Computed values

Formula & Symmetry & Method & Bulk modulus B [GPa] \\
\hline
InGaSe2 & R3m & PET-OMAD-S+D3(BJ) (machine-learned potential) & 36 \\